Calculated properties

crystal	case	method	ΔE_mix vs. isostructural 2D SnPtS₄ and 2D SnZrS₄ [meV atom⁻¹]
Sn₂ZrPtS₈	atomically thin sheet	DFT (PBEsol)	30.21